{"compound": "Cs2Ca2NpS6", "space_group": "C2/m", "method": "r2SCAN+rVV10", "absolute value of eQV_zz/h at the calcium nucleus [MHz]": 1.06, "max. NQR freq. (Ca) [MHz]": 0.226}